Calculated properties

beta-N4Si3, complex of a N monovacancy and a P atom occupying a Si lattice site, charge -1, spin 1/2, on the N site with 3 Si at a mean 1.74 Å, about C1 symmetry, nucleus: Si with 4 N at 1.71 to 1.74 Å, 3.03 Å from the atom with the most spin | PBEsol on HSE06 geometries (remark: this charge is never the stable one; the isotropic part lacks core polarization) | ²⁹Si Fermi contact term -32.2 MHz | ²⁹Si dipolar hyperfine coupling T (A∥ = a_iso + 2T) -1.91 MHz
decomposition of surface-bound CHCH2OH to surface-bound CCH2OH and hydrogen adatom on Ir(111) | rev-vdW-DF2 (remark: this method missed its lab check) | forward activation barrier from the adsorbed reactant 0.35 eV
Cu(111) with 1.1 F/nm² on the terrace, etch step *CuF + *F → CuF2(g) (the Cu is an adatom, and takes F from the terrace), A = 0.88 nm² per surface cell | rev-vdW-DF2//r2SCAN+rVV10 (remark: not checked against measurements; the open-shell product is less sure) | ΔE to the separated products 2.39 eV | desorption energy of the volatile product 2.76 eV
amorphous multicomponent oxide with In, Ga and Zn cations in a mole ratio of 1:1:2, Zn atom (bonded to 3 O; to 4 O without the defect; 3.72 Å from the defect) at an O vacancy holding one H (charge -1; as H on metal; the missing O was bonded to 3 In and 1 Zn; nearest metals Zn at 1.9 Å, In at 2.2 Å, In at 2.6 Å, In at 3.1 Å and Zn at 3.7 Å) | HSE06 on r2SCAN geometries (remark: such values missed their lab check; a learned potential made the glass; metals trap two of the electrons, and in HSE06 such forms are almost never as stable as charge +1; includes a lasting rearrangement of the glass) | zinc-67 quadrupolar coupling C_Q 43.0 MHz
clean Mo(110), reaction [C5H13O2Si]* + Hf(NMe2)4 → NMe2* + [C5H13O2Si]Hf(NMe2)3* (Hf(NMe2)4 = tetrakis(dimethylamido)hafnium) at a full inhibitor layer of trimethoxy(propyl)silane (bound by Si(nPr)(OMe)3 → SiC5H13O2* + CH2O* + ½ H2; 2.0 per nm²), slab cell with a surface area of 1.54 nm² | rev-vdW-DF2//r2SCAN+rVV10 (remark: not checked against measurements; a product has no bond to the surface, and might desorb; other bonds change too) | E(adsorbed products) − E(separated reactants) 0.13 eV
GaMe3 adsorbed on fluorinated β-Ga2O3(010), with 2.9 terminal F and 8.7 bridging F per nm², coverage 0.73 per nm², reacted: split into GaC2H6 (on F) and CH3 (on Ga), 1 Ga-C bond opened | RPBE-D3//r2SCAN+rVV10 (remark: not checked against measurements; the surface is metastable, as it has a lower form; other products may be lower) | reactive adsorption energy relative to the gas-phase molecule (negative = exothermic) -2.20 eV
dangling bond on an N atom bonded to three Ga, near the Al2O3–GaN(0001) interface, 1.1 Å into the GaN from interface 2, the N face, (000-1), of GaN against Al2O3, total charge 0, reaction: among the atoms of N• + H2, a step that breaks N-H and forms N-H | LC-ωPBE + transition-state theory with a kT/h prefactor (remark: one path at one site in one model; a more direct path may be much lower; the dangling bond's spin starts on another atom; not checked against measurements) | log₁₀ of the forward reaction rate (s⁻¹) including zero-point energy at 125 °C 4.6 | log₁₀ of the forward reaction rate (s⁻¹) including zero-point energy at 400 °C 8.2 | zero-point-corrected log10 of the reverse reaction rate in s⁻¹ at 125 °C 4.6 | zero-point-corrected log10 of the reverse reaction rate in s⁻¹ at 400 °C 8.2
fragmentation of surface-bound Ru(acac)(CO) into Ru(CO) and acac adsorbates on ruthenium (10-15), acac: acetylacetonate | RPBE//rev-vdW-DF2 (remark: the barrier may be too low, as DFT didn't follow the whole path) | forward activation barrier from the adsorbed reactant 0.42 eV
crystalline Si3Ge (P-4m2) with 7.5×10²⁰ cm⁻³ of In impurities at 6.25% Ge-site occupancy, ordered alloy, periodic dopants in charge state q = 0, undoped lattice parameters from r2SCAN, w/o SOC | TASK on r2SCAN geometries (remark: not checked against measurements) | energy of the lowest VBM-derived level in the doped crystal relative to the undoped VBM -0.971 eV | weight of the lowest split VBM level in the spectral function 7 % | doping-induced shift of the second-lowest VBM-derived level 0.171 eV | Bloch spectral weight of the second level of the split VBM in order of increasing energy 91 %
Cl substituting for Al at the coincidence interface of NiAl(110) with Si-terminated 3C-SiC(111), one solute atom per 1.16 nm², matched at 10:14 surface cells, rotated by 10.9°, SiC strained by 1.4% and -0.6% | RPBE (remark: the same calculation in r2SCAN missed its lab check; an idealized interface, with no sites tried inside the SiC) | Rice-Wang ΔW_sep per solute, solute retained on the cleaved NiAl surface (< 0 embrittling) -1.37 eV
rutile GeO2 [P4_2/mnm], interstitial As atom | r2SCAN with HSE06 band edges + a hydrogenic model with r2SCAN's band mass (remark: a lower state may be missing; the host's gap may be too narrow) | (1+/0) CTL above the VBM 3.73 eV | (1+/0) CTL below the CBM 0.02 eV
a-InGaZnO4 at a low density of 4.75 g/cm³, Ga atom (bonded to 4 O at 1.80 to 1.89 Å) (the lower in coupling of 2 such), quenched, defect-free, sample ID 8 | r2SCAN (remark: such values missed their lab check; a learned potential made the glass) | quadrupole interaction constant C_Q of the ⁷¹Ga nucleus 19.5 MHz | electric-field-gradient (EFG) asymmetry η 0.84
neutral Tc atom interacting with a neutral Os atom in vacuum, unrestricted formalism, lowest electronic state obtained | scalar-relativistic ωB97M-V (remark: unlike r2SCAN's) | net unpaired electron count at an internuclear distance of 0.35 Å 3 | net unpaired electron count at an internuclear distance of 0.4 Å 1 | net unpaired electron count at an internuclear distance of 1.8 Å 1 | net unpaired electron count at an internuclear distance of 2 Å 1
CGe3Mo5 [P6_3/mcm], after r2SCAN structural relaxation | LAK + Boltzmann transport with a constant mean free path (remark: the same calculation in r2SCAN missed its lab check; so anisotropic that a polycrystal's value can lie far from the mean) | low-field Hall coefficient R_0 for H ∥ a at T = 295 K 1.03 ×10⁻¹⁰ m³/C | R_H (ordinary, B → 0, B ∥ c, T = 295 K, negative if electron-like) -7.49 ×10⁻¹⁰ m³/C | ordinary ⟨R_H⟩ (295 K, B → 0, orientation average) -1.81 ×10⁻¹⁰ m³/C
titanium cluster containing 6 atoms, supported on aluminum(111), most favorable adsorption geometry found, cluster unreacted with the surface | PBEsol (remark: the same calculation in r2SCAN+rVV10 missed its lab check; a larger cell may hold a lower, longer shape; rests on an intact structure that is metastable against reacting with the surface) | E_b = [n E_adatom/slab − E_cluster/slab − (n − 1) E_slab]/n 1.19 eV | E_detach (one atom to an isolated adatom) 1.44 eV | E/atom above the bulk metal 0.93 eV | binding energy per atom relative to free atoms (positive = bound) 4.90 eV | energy to split into supported clusters of 4 and 2 atoms 1.45 eV | energy to split into supported clusters of 3 and 3 atoms 0.93 eV
gas-phase dissociative ionization e⁻ + ZrMe → Zr + CH3⁺ + 2 e⁻ | B2GP-PLYP-D3(BJ)//ωB97X-D3(BJ) (remark: not checked against measurements; a ground state's spin is unsure; spin-contaminated; an atom's spin-orbit lowering may be too small) | thermodynamic threshold energy at 0 K 12.27 eV